Calculated properties

| Compound | System | Method | Remark | Result |
|---|---|---|---|---|
| amorphous In-Ga oxide (In:Ga = 1:5) | Ga atom (bonded to 4 O; 3.68 Å from the defect) at an O vacancy (charge 0; the missing O was bonded to 3 Ga; nearest metals Ga at 1.5 Å, Ga at 1.5 Å, Ga at 3.4 Å, Ga at 3.7 Å and Ga at 3.7 Å) | LAK on r2SCAN geometries | such values missed their lab check; a learned potential made the glass; includes a lasting rearrangement of the glass | quadrupole coupling C_Q of ⁷¹Ga 30.6 MHz |
| a-Ga-Zn-O (cation ratio Ga:Zn = 1:1) | Ga atom (bonded to 5 O; 3.78 Å from the defect) at an O vacancy holding one H (charge +1; as H on metal; the missing O was bonded to 2 Ga and 1 Zn; nearest metals Ga at 1.8 Å, Ga at 2.7 Å, Zn at 3.0 Å, Zn at 3.5 Å and Ga at 3.6 Å) | LAK on r2SCAN geometries | such values missed their lab check; a learned potential made the glass | quadrupole coupling C_Q of ⁷¹Ga -20.1 MHz |
| amorphous Ga-Zn oxide (Ga:Zn = 1:2) | Ga atom (bonded to 4 O; 3.60 Å from the defect) (the lower in coupling of 2 such) at an O vacancy holding one H (charge +1; as H on metal; the missing O was bonded to 1 Ga and 3 Zn; nearest metals Ga at 1.8 Å, Zn at 2.3 Å, Zn at 2.4 Å, Zn at 2.5 Å and Zn at 3.6 Å) | r2SCAN | such values missed their lab check; a learned potential made the glass; the sign means little, as η is near 1 | quadrupole coupling C_Q of ⁷¹Ga 9.6 MHz; field-gradient asymmetry η 0.99 |
| amorphous Ga-Zn oxide (Ga:Zn = 5:1) | Ga atom (bonded to 5 O at 1.85 to 2.25 Å), defect-free, quenched sample 5 | r2SCAN with semicore states | such values missed their lab check; a learned potential made the glass; the sign means little, as η is near 1 | quadrupole coupling C_Q of ⁷¹Ga 21.7 MHz |
| a-InGaZnO (In:Ga:Zn = 1:2:1) | Ga atom (bonded to 5 O; 2.65 Å from the defect) at interstitial H (charge +1; as a hydroxyl; nearest metals Zn at 2.2 Å, Zn at 2.6 Å, Ga at 2.7 Å, Ga at 2.8 Å and In at 2.9 Å) | HSE06 on r2SCAN geometries | such values missed their lab check; a learned potential made the glass | quadrupole coupling C_Q of ⁷¹Ga -12.1 MHz |
| a-In-Ga-O (cation ratio In:Ga = 1:2) | Ga atom (bonded to 5 O; to 4 O without the defect; 3.46 Å from the defect) at interstitial H (charge +1; as a hydroxyl; nearest metals Ga at 2.3 Å, Ga at 2.7 Å, In at 2.7 Å, Ga at 2.8 Å and Ga at 2.9 Å) | r2SCAN | such values missed their lab check; a learned potential made the glass; includes a lasting rearrangement of the glass | quadrupole coupling C_Q of ⁷¹Ga -11.7 MHz; field-gradient asymmetry η 0.68 |
| amorphous In-Ga-Zn oxide (In:Ga:Zn = 1:3:2) | Ga atom (bonded to 4 O; to 5 O without the defect; 2.28 Å from the defect) at an O vacancy holding two H (charge +2; as one H on metal and a hydroxyl; the missing O was bonded to 2 Ga and 2 Zn; nearest metals Zn at 1.5 Å, Ga at 1.9 Å, Zn at 2.2 Å, Ga at 2.3 Å and Ga at 3.3 Å) | LAK on r2SCAN geometries | such values missed their lab check; a learned potential made the glass | quadrupole coupling C_Q of ⁷¹Ga 22.3 MHz |
| amorphous In-Ga-Zn oxide (In:Ga:Zn = 3:2:1) | Ga atom (with a share of the trapped electrons; neighbours O at 1.90, 1.92 and 1.98 Å; nearest metal In at 2.69 Å; 2.34 Å from the defect) at interstitial H (charge -1; as a hydroxyl; nearest metals Ga at 2.3 Å, In at 2.5 Å, Ga at 2.5 Å, In at 2.6 Å and In at 2.9 Å) | r2SCAN | such values missed their lab check; a learned potential made the glass; metals trap two of the electrons, and in HSE06 such forms are almost never as stable as charge +1; includes a lasting rearrangement of the glass; the sign means little, as η is near 1 | quadrupole coupling C_Q of ⁷¹Ga 23.1 MHz; field-gradient asymmetry η 0.92 |
| non-crystalline Ga2O3 | Ga atom (bonded to 4 O; 3.73 Å from the defect) at interstitial H (charge -1; as a hydroxyl; nearest metals Ga at 2.4 Å, Ga at 2.4 Å, Ga at 2.9 Å, Ga at 3.3 Å and Ga at 3.4 Å) | HSE06 on r2SCAN geometries | such values missed their lab check; a learned potential made the glass; metals trap two of the electrons; includes a lasting rearrangement of the glass | quadrupole coupling C_Q of ⁷¹Ga -8.4 MHz |
| a-Ga-Zn-O (cation ratio Ga:Zn = 2:1) | Ga atom (with a share of the trapped electrons; neighbours O at 1.95, 1.97 and 2.03 Å; nearest metal Zn at 2.41 Å; 1.56 Å from the defect) at an O vacancy (charge 0; the missing O was bonded to 2 Ga and 1 Zn; nearest metals Zn at 1.3 Å, Ga at 1.6 Å, Ga at 2.8 Å, Ga at 3.2 Å and Ga at 3.5 Å) | HSE06 on r2SCAN geometries | such values missed their lab check; a learned potential made the glass; includes a lasting rearrangement of the glass | quadrupole coupling C_Q of ⁷¹Ga -32.9 MHz; field-gradient asymmetry η 0.18 |
| a-InGaZnO (In:Ga:Zn = 1:4:1) | Ga atom (bonded to 6 O at 1.91 to 2.19 Å), defect-free, melt-quenched sample 6 | LAK on r2SCAN geometries | such values missed their lab check; a learned potential made the glass | quadrupole coupling C_Q of ⁷¹Ga 18.1 MHz |
| amorphous In-Ga-Zn oxide (In:Ga:Zn = 1:3:6) | Ga atom (bonded to 4 O; 2.50 Å from the defect) at an O vacancy holding two H (charge 0; as two H on metals; the missing O was bonded to 2 Ga and 1 Zn; nearest metals Ga at 1.8 Å, Ga at 1.9 Å, Zn at 2.5 Å, Ga at 2.6 Å and Zn at 3.2 Å) | r2SCAN | such values missed their lab check; a learned potential made the glass | quadrupole coupling C_Q of ⁷¹Ga 18.8 MHz; field-gradient asymmetry η 0.34 |
| a-InGaZnO (In:Ga:Zn = 2:3:1) | Ga atom (bonded to 4 O; to 5 O without the defect; 3.16 Å from the defect) at an O vacancy with one H 2.9 Å away (charge -1; as H on metal; the missing O was bonded to 2 In and 2 Ga; the metals nearest to the vacant site are Zn at 0.9 Å, In at 2.2 Å, In at 2.4 Å, Ga at 2.6 Å and Zn at 3.4 Å) | HSE06 on r2SCAN geometries | such values missed their lab check; a learned potential made the glass; metals trap two of the electrons, and in HSE06 such forms are almost never as stable as charge +1; the sign means little, as η is near 1 | quadrupole coupling C_Q of ⁷¹Ga -10.8 MHz |
| a-InGaZnO (In:Ga:Zn = 4:1:1) | Ga atom (bonded to 5 O; 3.86 Å from the defect) at interstitial H (charge -1; as a hydroxyl; nearest metals In at 2.6 Å, In at 2.6 Å, In at 2.7 Å, Ga at 3.1 Å and In at 3.1 Å) | r2SCAN | such values missed their lab check; a learned potential made the glass; metals trap two of the electrons, and in HSE06 such forms are almost never as stable as charge +1; includes a lasting rearrangement of the glass | quadrupole coupling C_Q of ⁷¹Ga 16.7 MHz; field-gradient asymmetry η 0.49 |
| a-In-Ga-O (cation ratio In:Ga = 3:1) | Ga atom (bonded to 6 O; 2.60 Å from the defect) at interstitial H (charge +1; as a hydroxyl; nearest metals In at 2.6 Å, Ga at 2.6 Å, Ga at 2.7 Å, In at 2.9 Å and In at 2.9 Å) | LAK on r2SCAN geometries | such values missed their lab check; a learned potential made the glass | quadrupole coupling C_Q of ⁷¹Ga 14.8 MHz |
| InGaZnO4 (amorphous, quench rate = 3 K/ps) | Ga atom (bonded to 4 O; 2.73 Å from the defect) at an O vacancy holding one H (charge -1; as H on metal; the missing O was bonded to 3 Ga; nearest metals Ga at 1.7 Å, Ga at 2.0 Å, Ga at 2.2 Å, Ga at 3.0 Å and Zn at 3.3 Å) | LAK on r2SCAN geometries | such values missed their lab check; a learned potential made the glass; metals trap two of the electrons, and in HSE06 such forms are almost never as stable as charge +1 | quadrupole coupling C_Q of ⁷¹Ga 24.0 MHz |
| amorphous In-Ga oxide (In:Ga = 1:1) | Ga atom (bonded to 4 O at 1.86 to 1.89 Å) (the lower in coupling of 2 such), defect-free, quenched sample 5 | LAK on r2SCAN geometries | such values missed their lab check; a learned potential made the glass; the sign means little, as η is near 1 | quadrupole coupling C_Q of ⁷¹Ga -12.6 MHz |
| a-InGaZnO (In:Ga:Zn = 2:1:3) | Ga atom (bonded to 5 O; 2.60 Å from the defect) at interstitial H (charge +1; as a hydroxyl; nearest metals In at 2.5 Å, In at 2.6 Å, Ga at 2.6 Å, Zn at 2.7 Å and In at 2.7 Å) | r2SCAN | such values missed their lab check; a learned potential made the glass | quadrupole coupling C_Q of ⁷¹Ga -16.1 MHz; field-gradient asymmetry η 0.18 |
| a-In-Ga-O (cation ratio In:Ga = 2:1) | Ga atom (bonded to 4 O; 3.32 Å from the defect) at an O vacancy holding one H (charge +1; as H on metal; the missing O was bonded to 2 In and 2 Ga; nearest metals In at 1.9 Å, Ga at 2.0 Å, In at 2.1 Å, Ga at 2.9 Å and Ga at 3.6 Å) | HSE06 on r2SCAN geometries | such values missed their lab check; a learned potential made the glass; includes a lasting rearrangement of the glass | quadrupole coupling C_Q of ⁷¹Ga 20.1 MHz |